Computed values

r2SCAN0 run on LaLiCs2Cl6 (#123) finished: calculated band gap = 5.93 eV
DFT (PBEsol) run on AlScLa2O6 (#148), uniaxial [1-100] strain of +0.5% (remark: doubtful) finished: hole effective mass (harmonic mean over directions) = 0.989 m_0
r2SCAN+rVV10 run on BaCaHf2O6 (I-42m), on the lattice of SrCaHf2O6 finished: electron effective mass = 1.10 m_0
SevenNet-0 (machine-learned potential) run on Ge2SiN4 (#11), (001) biaxial strain, ε = -1.5% finished: volume = 11.7 A^3/atom
PET-OMat-S (machine-learned potential) run on Ga5InN6 (#156), (0001) biaxial strain, ε = -1.5% finished: energy relative to the unstrained structure = 6.361 meV per atom, mean in-plane stress σ∥ (positive = tensile) = -5.663 GPa
DFT (PBE) run on In2NP (P3m1) finished: density ρ = 5.431 g cm⁻³, average nearest-neighbour interatomic distance = 2.296 Å, lattice parameter a = 3.878 Å, lattice constant c = 6.447 Å, average nearest-neighbor distance at the 4-coordinate P site = 2.510 Å
DFT (PBE) run on TiZrSr2O6 (#123) finished: formation energy per atom = -3.20 eV per atom
DFT (PBE) run on Sn2Y3Ca3 (#47), cell parameters taken from Ca3La3Sn2 finished: calculated band gap = 0.00 eV
PET-OMAD-S (machine-learned potential) run on Sn2Cd3Ag3 (#25), [001], [100] shear strain component = +1.5% (remark: doubtful: it relaxed to a cell whose proportions differ from the given one's by over 8%) finished: energy relative to the unstrained structure = 0.165 meV per atom, shearing stress = 0.173 GPa
optB88-vdW run on TaSn2Se6 (P-3m1), +3% biaxial strain in the (0001) plane finished: density of states within about 0.2 eV of the Fermi energy = 0.353 states/eV per atom, energy relative to the unstrained structure = 17.26 meV per atom, mean in-plane stress σ∥ (positive = tensile) = 3.240 GPa
MACE-MPA-0 (machine-learned potential) run on LiScNb2O6 (P4/mmm) finished: volume = 12.7 A^3/atom
r2SCAN meta-GGA run on VMnFe4 (P-6m2), +3% biaxial strain in the (0001) plane (remark: doubtful) finished: highest spin moment of any atom = 3.574 Bohr magnetons
WC run on MgAu3 (Pm-3m) (remark: doubtful) finished: mean magnitude of the group velocity on the Fermi surface = 10.37 10⁵ m/s
PET-OMat-S+D3(BJ) (machine-learned potential) run on ordered Ge0.5Si2.5N4 (#166), (0001) in-plane biaxial strain of +1.5%, no out-of-plane cell relaxation finished: energy relative to the unstrained structure = 8.972 meV per atom, mean in-plane stress σ∥ (positive = tensile) = 10.81 GPa
PBE+D3(BJ) run on Al2AsSb (R3m) finished: lowest zone-center optical phonon frequency (negative if imaginary) = 56.38 cm^-1
WC run on Ca2OsLiO6 (#225) finished: formation energy per atom = -2.17 eV per atom